When hydrogen interstitial in melt-quenched amorphous InGaZnO$_{4}$ (3 K/ps) (Fermi energy at E$_{C}$, chemical potential set by ½H$_{2}$) is calculated with DD-PBE0 (remark: a learned potential made the glass; not checked against measurements), the standard deviation over samples of the formation energy at the most stable site (charge +1) is 0.17 eV and the standard deviation over samples of the formation energy at the most stable site (charge -1, counting only the hydride at -1) is 0.12 eV.
When Si–C bond hydrolysis of the low-k SiCOH model cluster SiF$_{3}$-CH$_{3}$ in liquid water (2 additional explicit water molecules, pure water, associative mechanism) is calculated with ωB97M-V/SMD//B3LYP-D4 (remark: this method missed its lab check), the Gibbs energy of the product complex relative to the separated reactants (25 °C) is -60.6 kJ/mol.
When bismuth adatom on free-standing monolayer hexagonal BN is calculated with HSE06 hybrid DFT, the most stable charge with Fermi level in mid gap is 0.00 e, the highest stable charge is 1 e and the lowest stable charge is -1 e.
Measurements on CoSi2 (Fm-3m) find a work function of 4.4 eV. We ran r2SCAN+rVV10//rev-vdW-DF2 on the (221) surface plane of cobalt disilicide (Fm$\bar{3}$m) (outer planes as cut: Co/Si2/Co/Si2 at depths of 0.0/0.4/0.9/1.3 Å) (remark: not checked against measurements) and found that its work function is 4.72 eV.